r2SCAN+rVV10 predicts that triclinic Ra2PbSn2S5 (#2) (remark: the crystal is unstable) has an energy to give off solid S of 1.16 eV per S atom.
rev-vdW-DF2 gives monoclinic Th2SeS3 (#11) (species: S Th2S3, start: crystal) (remark: the crystal is unstable) an energy to give off solid S of 2.12 eV per S atom and an energy to give off solid Th2S3 of 1.95 eV per formula unit of Th₂S₃.
r2SCAN+rVV10 predicts that monoclinic Na2TiS3 (#12) has an energy to give off solid S of 1.31 eV per S atom and a mass that the first step gives off as S of 5.6 %.
r2SCAN+rVV10 gives hexagonal InNbMo2S6 (#189) (remark: the crystal is unstable) an energy to give off solid S of 1.45 eV per S atom.